Simulation summary

Q: What does RPBE give for Ir self-diffusion in bulk fcc Ir (remark: the same calculation in r2SCAN missed its lab check)?
A: The formation energy of the Ir vacancy is 1.58 eV and the formation energy of the Ir self-interstitial is 8.62 eV.

Q: What does RPBE give for Ir self-diffusion along the coincidence interface of Ir(111) with TiN(001) (domain-matched at 16:11 surface unit cells, 4.3° twist, TiN carrying strains of 3.6% and 0.3%) (remark: the same calculation in r2SCAN missed its lab check; an idealized interface)?
A: The formation energy of the Ir vacancy is 1.07 eV and the formation energy of the Ir self-interstitial is 3.32 eV.

Q: What does DFT (r2SCAN) give for Ir self-diffusion along the coincidence interface of Ir(111) with Ti(0001) (matched at 16:13 surface cells, rotated by 13.9°, Ti strained by 2.7% and 2.7%) (remark: this method missed its lab check; an idealized interface; metastable, as the host can rebuild around the defect; the interface's composition is only metastable; a lower structure of the clean boundary exists)?
A: The formation energy of the Ir vacancy is 1.10 eV and the formation energy of the Ir self-interstitial is -0.19 eV.